Computed values

We ran rev-vdW-DF2 on an ordered monolayer of the amine C18H39N (R-NH2 → RNH2*, R = octadecyl) on bare β-Ga2O3(010) (1.46 molecules per nm², 1 per cell) (remark: this kind of calculation missed its lab check; such tilts were far too large) and found that its tilt of the tails from the surface normal is 75 degrees.
When an ordered monolayer of the phosphonic acid C8H19O3P (R-PO(OH)2 → RPO3* + H2, R = octyl) on clean aluminum (111) surface (coverage 3.63 molecules nm⁻², 1 per surface cell) is calculated with rev-vdW-DF2 (remark: this kind of calculation missed its lab check; such tilts were far too large), the tilt of the tails from the surface normal is 48 degrees.